| formula | space group | case | functional | result |
|---|---|---|---|---|
| VFeN2 | P-4m2 | - | PBEsol | heat of formation -0.6 eV per atom |
| Ir5B4 | P63/mmc | +2% biaxial strain in the (0001) plane | PET-OMAD-S (machine-learned potential) | volume 11 Å³/atom |